Simulation summary

- TiPt₂Au in Pmmn, #59: r²SCAN EFG tensor eigenvalue V_zz for Ti 1.87 ×10²¹ V/m², η_Q(Ti) 0.50, modulus of the titanium nuclear quadrupole coupling e²Qq/h 11.2 MHz, position of the highest-frequency peak in the titanium NQR spectrum 2.33 MHz
- BaEuH₂Br₂ in P4mm, #99: r²SCAN EFG tensor eigenvalue V_zz for Ba 1.28 ×10²¹ V/m², η_Q(Ba) 0.00, modulus of the barium nuclear quadrupole coupling e²Qq/h 7.31 MHz, position of the highest-frequency peak in the barium NQR spectrum 3.65 MHz, EFG tensor eigenvalue V_zz for Eu 4.65 ×10²¹ V/m², η_Q(Eu) 0.00
- K₃La₂YO₆ in C2/m, #12: r²SCAN EFG tensor eigenvalue V_zz for La 19.9 ×10²¹ V/m², η_Q(La) 0.02, modulus of the lanthanum nuclear quadrupole coupling e²Qq/h 98.9 MHz, position of the highest-frequency peak in the lanthanum NQR spectrum 21.2 MHz, EFG tensor eigenvalue V_zz for Y 6.67 ×10²¹ V/m², η_Q(Y) 0.03
- Ag₂InSiTe₄ in Fmm2, #42: r²SCAN+rVV10 EFG tensor eigenvalue V_zz for Ag 1.76 ×10²¹ V/m², η_Q(Ag) 0.25, EFG tensor eigenvalue V_zz for In -4.47 ×10²¹ V/m², η_Q(In) 0.65, modulus of the indium nuclear quadrupole coupling e²Qq/h 83.5 MHz, position of the highest-frequency peak in the indium NQR spectrum 13.4 MHz
- Au₅Bi₄ in I4/mmm, #139: r²SCAN EFG tensor eigenvalue V_zz for Bi 34.1 ×10²¹ V/m², η_Q(Bi) 0.45, modulus of the bismuth nuclear quadrupole coupling e²Qq/h 348 MHz, position of the highest-frequency peak in the bismuth NQR spectrum 57.1 MHz
- Cs₄TlCe₃Se₈ in R3̄m, #166: r²SCAN+rVV10 EFG tensor eigenvalue V_zz for Tl 2.39 ×10²¹ V/m², η_Q(Tl) 0.00
- Ba₂InSb₂ in Cmc2₁, #36: r²SCAN+rVV10 EFG tensor eigenvalue V_zz for In 3.83 ×10²¹ V/m², η_Q(In) 0.26, modulus of the indium nuclear quadrupole coupling e²Qq/h 71.6 MHz, position of the highest-frequency peak in the indium NQR spectrum 11.9 MHz
- Mg₂Ir₃Sn in Cmmm, #65: r²SCAN EFG tensor eigenvalue V_zz for Mg -0.30 ×10²¹ V/m², η_Q(Mg) 0.51, modulus of the magnesium nuclear quadrupole coupling e²Qq/h 1.44 MHz, position of the highest-frequency peak in the magnesium NQR spectrum 0.412 MHz, EFG tensor eigenvalue V_zz for Sn 5.49 ×10²¹ V/m², η_Q(Sn) 0.59
- La₂Zr₂O₅Se₂ in I4/mmm, #139: r²SCAN EFG tensor eigenvalue V_zz for La 5.85 ×10²¹ V/m², η_Q(La) 0.00, modulus of the lanthanum nuclear quadrupole coupling e²Qq/h 29.1 MHz, position of the highest-frequency peak in the lanthanum NQR spectrum 6.24 MHz, EFG tensor eigenvalue V_zz for Zr 4.63 ×10²¹ V/m², η_Q(Zr) 0.00
- Ba₂MgHfSe₅ in Cmc2₁, #36: r²SCAN+rVV10 EFG tensor eigenvalue V_zz for Mg 2.11 ×10²¹ V/m², η_Q(Mg) 0.51, modulus of the magnesium nuclear quadrupole coupling e²Qq/h 10.2 MHz, position of the highest-frequency peak in the magnesium NQR spectrum 2.91 MHz, EFG tensor eigenvalue V_zz for Hf -18.4 ×10²¹ V/m², η_Q(Hf) 0.45
- Sr₄Ni in Cmce, #64: r²SCAN+rVV10 EFG tensor eigenvalue V_zz for Ni 1.06 ×10²¹ V/m², η_Q(Ni) 0.23, modulus of the nickel nuclear quadrupole coupling e²Qq/h 4.16 MHz, position of the highest-frequency peak in the nickel NQR spectrum 2.10 MHz
- HfTi₃Se in Pnma, #62: r²SCAN EFG tensor eigenvalue V_zz for Hf 11.8 ×10²¹ V/m², η_Q(Hf) 0.40, modulus of the hafnium nuclear quadrupole coupling e²Qq/h 964 MHz, position of the highest-frequency peak in the hafnium NQR spectrum 203 MHz, EFG tensor eigenvalue V_zz for Se 4.48 ×10²¹ V/m², η_Q(Se) 0.60